Computed values

Task: estimate the PBEsol result for Zn migration in bulk fcc Al (remark: the same calculation in r2SCAN missed its lab check).
Answer: migration energy of the substitutional zinc–aluminum vacancy complex 0.56 eV